Computed values

## Al2O3-on-In0.5Ga0.5As heterostructure with (110) substrate orientation, As atom (bonded to 2 Ga at 2.52 to 2.56 Å, 1 As at 2.57 Å and 1 In at 2.78 Å; 1.8 Å from the defect's centre; 1.4 Å into the In0.5Ga0.5As from the interface) at an As dangling bond (backed by two Ga and one In) with added F (charge 0; 0.3 Å into the amorphous Al2O3 from the interface) in a stack
HSE06 ΔSCF results
remark: atoms' shifts narrowly missed their lab check; one small model of the interface; the alloy is an ordered stand-in; the passivant doesn't stay bonded at the defect; the defect has rebonded away from its first site
core-level As 3d binding-energy shift (relative to the same atom without the defect): -0.15 eV